Computed values

AgGaS4Zn2 (space group I-42m)
functional: HSE06+D3
net magnetic moment: 0.00 μB per atom

S6Sb3Te(1 0 0) slab (space group P2_1/m)
functional: r2SCAN+rVV10
remark: perhaps lowered by a distortion
surface energy: 0.24 J/m²

CMn3Sn (space group Pm-3m)
functional: DFT (r2SCAN)
shear modulus: 62 GPa
Young's modulus: 153 GPa

Sr3Sc4O9 (space group R3)
functional: DFT (r2SCAN)
density: 4.45 g/cm³
energy above competing phases: 39 meV/atom
cohesive energy: 6.47 eV/atom

Rh3ScSi2 (space group P6/mmm)
functional: DFT (r2SCAN)
formation energy: -0.94 eV per atom

Al3CTa5 (space group P6_3/mcm), neon in an interstitial position
functional: DFT (r2SCAN)
binding energy of one added Ne atom: -6.98 eV
volume that one added Ne atom takes up: 16.1 Å³
change of the cell's net moment with one Ne atom added: 0.00 μB

Al2S2Se2Zn (space group C2)
functional: G0W0@r2SCAN (with r2SCAN's spin-orbit coupling added)
computed least direct gap by G0W0 with spin-orbit coupling: 4.23 eV
computed excess of the least direct gap over the band gap by G0W0 with spin-orbit coupling: 0.03 eV

Ca2Ga3Zn (space group Cm)
functional: the RPA on formation and cohesion (on r2SCAN's orbitals)
formation energy by the RPA: -0.47 eV per atom
cohesive energy by the RPA: 2.53 eV per atom

Cu3O6V(1 2 0) slab (space group Cmc2_1)
functional: r2SCAN+U
remark: perhaps lowered by a distortion
surface energy: 0.49 J/m²

As2Sc3(0 1 3) slab (space group Pnma)
functional: DFT (r2SCAN)
remark: on (013), with the saddle 0.07 eV below the gas
barrier to splitting gaseous H2 in r2SCAN: 0 eV

RbSe2Ti (space group R-3m)
functional: r2SCAN+rVV10
bulk modulus: 49 GPa

Ba3O7Zr2 (space group I4/mmm)
functional: DFT (r2SCAN)
depth of the self-trapped hole's level: 1.59 eV
hole self-trapping energy: 0.53 eV